Sr$_3$BaF$_8$ in Pm$\bar{3}$m, self-trapped hole (STH) by r2SCAN → trapping energy E$_{trap}$ 1.59 eV, E$_t$ − E$_v$ 4.37 eV, structural distortion energy ΔE$_{dist}$ 2.78 eV
zirconium tungstate (ZrW$_2$O$_8$) in P2$_1$3, self-localized electron by r2SCAN → trapping energy E$_{trap}$ 0.49 eV, trap level below the conduction band edge 1.47 eV, structural distortion energy ΔE$_{dist}$ 0.98 eV, hopping energy barrier E$_{hop}$ 0.21 eV
Al$_4$P$_6$S$_{18}$ in C2, self-trapped hole (STH) by r²SCAN+rVV10 → trapping energy E$_{trap}$ 0.06 eV, E$_t$ − E$_v$ 0.31 eV, structural distortion energy ΔE$_{dist}$ 0.25 eV
CuMgP in Pnma, self-trapped hole (STH) by r2SCAN (remark: no self-trapped carrier was found) → trapping energy E$_{trap}$ 0.00 eV
hafnium zirconate (HfZrO$_4$) in P$\bar{1}$, self-localized electron by r2SCAN → trapping energy E$_{trap}$ 0.17 eV, trap level below the conduction band edge 0.78 eV, structural distortion energy ΔE$_{dist}$ 0.61 eV, hopping energy barrier E$_{hop}$ 0.08 eV
strontium orthogermanate (Sr$_2$GeO$_4$) in Pna2$_1$, self-localized electron by r2SCAN → trapping energy E$_{trap}$ 0.57 eV, trap level below the conduction band edge 2.86 eV, structural distortion energy ΔE$_{dist}$ 2.29 eV, hopping energy barrier E$_{hop}$ 0.57 eV
gallium monoselenide (GaSe) in C2/m, self-localized electron by r²SCAN+rVV10 (remark: no self-trapped carrier was found) → trapping energy E$_{trap}$ 0.00 eV
smithsonite (zinc(II) carbonate) in R$\bar{3}$c, self-trapped hole (STH) by r2SCAN → trapping energy E$_{trap}$ 0.37 eV, E$_t$ − E$_v$ 1.20 eV, structural distortion energy ΔE$_{dist}$ 0.83 eV, hopping energy barrier E$_{hop}$ 0.22 eV
Mg$_2$TeSe in P3m1, self-localized electron by r²SCAN+rVV10 (remark: no self-trapped carrier was found) → trapping energy E$_{trap}$ 0.00 eV
silicon(IV) oxide (SiO$_2$) in Cc, self-localized electron by r2SCAN (remark: no self-trapped carrier was found) → trapping energy E$_{trap}$ 0.00 eV
Cu$_2$BaSe$_2$ in Pnma, self-localized electron by r2SCAN (remark: no self-trapped carrier was found) → trapping energy E$_{trap}$ 0.00 eV
indium monoarsenide (InAs), self-localized electron by r²SCAN+rVV10 (remark: no self-trapped carrier was found) → trapping energy E$_{trap}$ 0.00 eV
Nb$_2$Ba$_4$O$_9$ in P6$_3$/m, self-localized electron by r2SCAN → trapping energy E$_{trap}$ 0.71 eV, trap level below the conduction band edge 1.81 eV, structural distortion energy ΔE$_{dist}$ 1.10 eV
AgBaTeF in P4/nmm, self-localized electron by r²SCAN+rVV10 (remark: no self-trapped carrier was found) → trapping energy E$_{trap}$ 0.00 eV
In$_4$As$_3$P in Pmm2, self-trapped hole (STH) by r²SCAN+rVV10 (remark: no self-trapped carrier was found) → trapping energy E$_{trap}$ 0.00 eV
Cu$_3$P$_4$S$_3$Br$_3$ in Pnma, self-trapped hole (STH) by r2SCAN (remark: no self-trapped carrier was found) → trapping energy E$_{trap}$ 0.00 eV
Sc2Te3 in Fddd, self-trapped electron by r²SCAN+rVV10 (remark: no self-trapped carrier was found) → trapping energy E$_{trap}$ 0.00 eV
C$_6$H$_4$N$_4$O$_3$Zn in P2$_1$/c, self-localized electron by r²SCAN+rVV10 (remark: the carrier may be free) → trapping energy E$_{trap}$ 0.36 eV, trap level below the conduction band edge 0.85 eV, structural distortion energy ΔE$_{dist}$ 0.49 eV, hopping energy barrier E$_{hop}$ 0.36 eV
ScEr$_3$K$_4$O$_8$ in R$\bar{3}$m, self-localized electron by r2SCAN → trapping energy E$_{trap}$ 0.35 eV, trap level below the conduction band edge 1.49 eV, structural distortion energy ΔE$_{dist}$ 1.14 eV
RhGeTe in Pbca, self-localized electron by r2SCAN (remark: no self-trapped carrier was found) → trapping energy E$_{trap}$ 0.00 eV
CaBa$_2$TeO$_6$ in Fm$\bar{3}$m, self-trapped hole (STH) by r2SCAN → trapping energy E$_{trap}$ 0.47 eV, E$_t$ − E$_v$ 1.78 eV, structural distortion energy ΔE$_{dist}$ 1.31 eV
lanthanum oxytelluride (La$_2$O$_2$Te) in I4/mmm, self-trapped hole (STH) by r2SCAN (remark: no self-trapped carrier was found) → trapping energy E$_{trap}$ 0.00 eV
silver sesquioxide (Ag$_2$O$_3$) in Fdd2, self-localized electron by r2SCAN (remark: no self-trapped carrier was found) → trapping energy E$_{trap}$ 0.00 eV
Ga4SiO8 in C2/m, self-trapped electron by r2SCAN (remark: no self-trapped carrier was found) → trapping energy E$_{trap}$ 0.00 eV